Computed values

Q: What does HSE06@PBE give for a freestanding sheet of HfZrS4 (hafnium zirconium sulfide) (+3.6% uniaxial strain along a shortest lattice vector)?
A: The conduction band minimum below the vacuum level is 4.75 eV.